PET-OMat-S (machine-learned potential) predicts that potassium silver gold arsenide (K3AgAu2As2) [C2/m] has a cell volume per atom of 29.1 Å³/atom.